Computed values

Within r²SCAN with half a core hole, an O atom (neighbours Ga at 1.80 Å (which has 4 O), Zn at 1.94 Å (4 O), Zn at 1.99 Å (5 O); 3.3 Å from the defect) at an O vacancy (charge 0; the missing O was bonded to 2 In, 1 Ga and 1 Zn; nearest metals Ga at 1.5 Å, Zn at 1.8 Å, In at 2.0 Å, In at 2.5 Å and Zn at 3.3 Å) in InGaZnO4 quenched into the amorphous state at 3 K ps⁻¹ (1 eV broadening, energy scale calibrated to ZnO's measured peak) (remark: such values missed their lab check; a learned potential made the glass) is found to have an onset of the O K-edge absorption (where the cross-section reaches 0.25 Mb) of 531.84 eV, a centroid of the O K-edge absorption (over 528 to 548 eV) of 539.02 eV, a peak energy of the O K-edge absorption (1st of 3 peaks) of 535.8 eV, a peak energy of the O K-edge absorption (2nd of 3 peaks) of 538.0 eV and a peak energy of the O K-edge absorption (3rd of 3 peaks) of 543.5 eV.

An O atom (neighbours Zn at 1.97 Å (which has 4 O), Zn at 1.98 Å (4 O), Zn at 2.02 Å (4 O), In at 2.16 Å (6 O)) in a-InZnO (In:Zn = 1:2) (defect-free, quenched sample 3, 1 eV broadening, energy scale calibrated to ZnO's measured peak) was studied in r²SCAN with half a core hole (remark: such values missed their lab check; a learned potential made the glass), where its onset of the O K-edge absorption (where the cross-section reaches 0.25 Mb) equals 531.76 eV, its centroid of the O K-edge absorption (over 528 to 548 eV) equals 538.77 eV, its peak energy of the O K-edge absorption (1st of 3 peaks) equals 534.5 eV, its peak energy of the O K-edge absorption (2nd of 3 peaks) equals 538.1 eV and its peak energy of the O K-edge absorption (3rd of 3 peaks) equals 544.1 eV.